Simulation summary

| compound | symmetry | case | functional | remark | result |
|---|---|---|---|---|---|
| W(110) (clean surface) | - | reaction [CH3O3S]* + Hf(NMe2)4 → NMe2* + [CH3O3S]Hf(NMe2)3* (Hf(NMe2)4 = tetrakis(dimethylamido)hafnium) at a full inhibitor layer of methanesulfonic acid (bound by MeSO3H → CH3SO3* + ½ H2; 6.1 per nm²), less one molecule per cell,, A = 1.48 nm² per cell | r²SCAN+rVV10 | an unconfirmed saddle | transition-state Bader charge of the reacting W atom 0.26 e; transition-state Bader charge of the reacting O atom -1.41 e; transition-state Bader charge of the reacting Hf atom 2.54 e; transition-state Bader charge of the reacting N atom -1.15 e |
| Heusler AgAuZn2 | - | (001) single crystal, in-plane transport perpendicular to [110], fully diffuse surface scattering (p = 0) | r²SCAN + a Boltzmann size-effect model | not checked against measurements; its bulk resistivity comes from a calculation that missed its lab check | resistivity of a 5 nm wide square wire at 295 K 24.6 μΩ·cm; resistivity of a 10 nm wide square wire at 295 K 15.3 μΩ·cm; resistivity of a 20 nm wide square wire at 295 K 10.7 μΩ·cm |
| ZrO2 (polar orthorhombic Pca2₁) doped with Y on 6.25% of the cation sublattice and charge-balanced by vacancies on 1.56% of O sites | - | (001) thin film under -1% epitaxial strain, equal biaxial, one Zr30Y2O63 SQS supercell, single-domain, Cartesian 1 along the longest lattice vector of the polar cell, 3 along +P with fluorite as the zero of polarization | r²SCAN+rVV10 | not checked against measurements | elastic modulus C11 392 GPa; elastic modulus C22 379 GPa; elastic modulus C33 385 GPa; elastic modulus C23 134 GPa; elastic modulus C13 126 GPa; elastic modulus C12 171 GPa |
| Si | Fd-3m | interstitial C at the perfect 60° dislocation, Burgers vector 1/2⟨110⟩, line along ⟨110⟩, glide plane (111), core structure: glide set, with a 5/7 ring and its core atoms paired along the line, one defect per 15.4 Å of line | r²SCAN | - | nearest-neighbor distance of C in bulk, q = 0 1.73 angstrom; Löwdin partial charge of C in the bulk for the 0 charge state -1.02 e; relaxation volume Ω_rel in the bulk for charge state 0 7.9 Å3 |
| zinc blende BN | - | point defect O(N), μ_tot(q = +1) = 0 μB, μ_tot(q = 0) = 1 μB | DD-r²SCAN + one-dimensional multiphonon theory with HSE06 coupling | one charge is never the lowest (negative U); from an extrapolated curve; near or past the s-wave limit, so it only shows fast capture; such values missed their lab check badly, and real capture can be far faster | σ_n (direct multiphonon, 300 K, q = +1) 2.2e-12 cm² |
| amorphous In-Ga-Zn-O (In:Ga:Zn = 3:1:1) | - | O atom (bonded to 2 In, 1 Ga and 1 Zn; 2.85 Å from the defect) (the higher in coupling of 2 such) at an O vacancy holding one H (charge -1; as H on metal; the missing O was bonded to 3 In; nearest metals In at 1.8 Å, In at 1.9 Å, In at 2.1 Å, Ga at 3.5 Å and In at 3.7 Å) | LAK on r²SCAN geometries | such values missed their lab check; a learned potential made the glass; it may ionize in a larger cell; metals trap two of the electrons, and in HSE06 such forms are almost never as stable as charge +1 | oxygen-17 quadrupolar coupling C_Q 3.74 MHz |
| amorphous InGaZnO4 (cooled at 3 K/ps) | - | O atom (neighbours Ga at 1.88 Å (which has 4 O), Ga at 1.94 Å (4 O), Zn at 2.18 Å (4 O), In at 2.31 Å (5 O); 2.68 Å from the defect) at an O vacancy (charge +2; the missing O was bonded to 1 In, 2 Ga and 1 Zn; nearest metals In at 2.2 Å, Zn at 2.4 Å, Ga at 2.5 Å, Ga at 2.8 Å and In at 3.1 Å) | r²SCAN with half a core hole | such values missed their lab check; a learned potential made the glass | oxygen K-edge absorption threshold shift ΔE relative to the same atom in the absence of the defect -0.07 eV; O K-edge absorption centroid shift relative to the same atom without the defect -0.04 eV |
| AlN (wurtzite), In content 33.3% of cation sites | - | (0001) film, equibiaxial strain -1%, one SQS realization, cell contents Al32In16N48 | r²SCAN+rVV10 | not checked against measurements | ε_⊥(0) relative to c at fixed strain 8.90; clamped static relative permittivity along the c axis 10.23 |
| gas-phase reaction PEt3 → PEt2 + Et | - | - | a collision-limit estimate on ωB97M(2)//PBE0-D3(BJ) | not checked against measurements | common logarithm of an upper bound on the high-pressure-limit rate constant in s⁻¹ at 200 °C -13.2; common logarithm of an upper bound on the high-pressure-limit rate constant in s⁻¹ at 300 °C -7.4; common logarithm of an upper bound on the high-pressure-limit rate constant in s⁻¹ at 400 °C -3.3 |
| NiAs-type IrSn | - | - | HSE | not checked against measurements | resistivity–mean free path product for transport along a, constant-λ approximation 9.96 ×10⁻¹⁶ Ω m²; ρ₀λ product along c (constant mean free path approximation) 15.8 ×10⁻¹⁶ Ω m²; product of bulk resistivity and electron mean free path, averaged over current directions, with constant mean free path 11.4 ×10⁻¹⁶ Ω m² |
| aqueous [Cd(HO2)2(H2O)4] | - | octahedral, singlet, ligand bound by 2 O, protonated at O ×2; ligand, in any protonation state: peroxide | B3LYP-D4/C-PCM with no outer waters | - | maximum harmonic vibrational wavenumber 3831 cm⁻¹ |
| a (001) superlattice of rock-salt SrO and BaO | - | 1 and 1 cation planes in turn, stress-free, space group P4/mmm | r²SCAN+rVV10 | not checked against measurements; its symmetry isn't settled | proportion of the valence band edge derived from oxygen states 0.86; proportion of the valence band edge derived from barium states 0.14; fractional contribution of strontium to the conduction band edge 0.60; fractional contribution of barium to the conduction band edge 0.38 |
| CH3Cl on Al-terminated γ-TiAl(110) | - | - | rev-vdW-DF2 | - | shortest adsorbate-to-substrate Cl–Al bond distance 2.79 angstrom; C–H bond length in the adsorbate 1.09 angstrom; C–Cl bond length in the adsorbate 1.81 angstrom |
| Sr5Sn3 | I4/mcm | r2SCAN structure | r²SCAN + Boltzmann transport with a constant mean free path | this method missed its lab check; the structure isn't fully relaxed; its Fermi surface is small, so slight doping could change this greatly; a component's sign depends on the scattering that is assumed | initial slope dρ_H/dB of the ordinary Hall resistivity for B ∥ a at 295 K (negative if electron-like) -189 ×10⁻¹⁰ m³/C; ordinary Hall resistivity per unit field ρ_H/B at 295 K for weak B along c (negative for electron-like conduction) 29.6 ×10⁻¹⁰ m³/C; orientation-averaged normal Hall coefficient at 295 K (low field, negative for n-type conduction) -116 ×10⁻¹⁰ m³/C |
| free sheet of graphene | - | one impact of a neutral 25 eV Ar atom, incident along the normal, on a line that passes 1.10 Å from C at the top and 1.11 Å from C at the top, slab at 0 K, at the moment of the greatest force on the projectile | PBEsol on r²SCAN geometries | not checked against measurements; one trajectory, not a mean | potential energy V (zero for the slab at rest with the projectile far away) 12.82 eV |
| Si dangling bond (back-bonded to two Ge and one O) near the HfO2/SiO2/Si0.75Ge0.25(001) interface with Si0.75Ge0.25 strained to Si | - | 0.4 Å into the Si0.75Ge0.25 from interface 4, the lower (001) face of Si0.75Ge0.25 against SiO2, total charge 0, reaction: among the atoms of Si-Cl + H2O, a step that breaks Si-Cl and forms Si-O, Hf-Cl and Cl-H | HISS | one path at one site in one model; a more direct path may be much lower; the reactants have a lower arrangement; not checked against measurements | activation energy of the forward reaction 0.47 eV |